DFT results

r2SCAN+rVV10 gives K3BAs2 [No. 15] a hole effective mass along a direction 10° from [10−1] of 0.84 m_e, a b-axis hole mass m_h,b of 1.5 m_e and a hole effective mass along a direction 12° from [101] of 2.2 m_e.
DFT (r2SCAN) predicts that RbCaPO4 [No. 11] has a b-axis hole mass m_h,b of 8.6 m_e, a m_h* normal to the bc plane of 9.4 m_e and a c-axis hole effective mass of 26 m_e.
DFT (r2SCAN) predicts that N-melilite (Y2Si3O3N4) has an in-plane (ab) hole effective mass of 2.6 m_e and a c-axis hole effective mass of 1.1 m_e.
r2SCAN+rVV10 gives C13H17N3OS [No. 2] a hole effective mass at 2° from the b axis of 1.7 m_e and an effective hole mass along the ab-plane normal of 29 m_e.
DFT (r2SCAN) predicts that CaPtH6 [No. 166] has an in-plane (ab) hole effective mass of 0.51 m_e and a c-axis hole effective mass of 0.44 m_e.
r2SCAN+rVV10 gives BiF5 [No. 15] a hole effective mass along a direction 2° from [10−1] of 5.3 m_e.
r2SCAN+rVV10 predicts that Na3PmBi2Te6 [No. 12] has an effective mass of holes at 6° to the a-axis of 0.32 m_e, a b-axis hole mass m_h,b of 0.77 m_e and a hole effective mass m_h* at 6° from the (001) normal of 1.2 m_e.
DFT (r2SCAN) gives InGeIrO6 [P-31c] an in-plane (ab) hole effective mass of 0.72 m_e and a c-axis hole effective mass of 19 m_e.
DFT (r2SCAN) predicts that TcP3 [No. 62] has a hole effective mass along the a axis of 0.81 m_e, a c-axis hole effective mass of 1.0 m_e and a b-axis hole mass m_h,b of 1.4 m_e.
DFT (r2SCAN) gives BaSrMgF6 [No. 163] an in-plane (ab) hole effective mass of 13 m_e and a c-axis hole effective mass of 8.0 m_e.
DFT (r2SCAN) predicts that Rb2CdZn2O4 [No. 12] has a b-axis hole mass m_h,b of 0.72 m_e.
r2SCAN+rVV10 gives LaAcIn2Se4 [No. 10] an effective hole mass along the ab-plane normal of 0.20 m_e, a b-axis hole mass m_h,b of 0.40 m_e and a hole effective mass along the a axis of 0.42 m_e.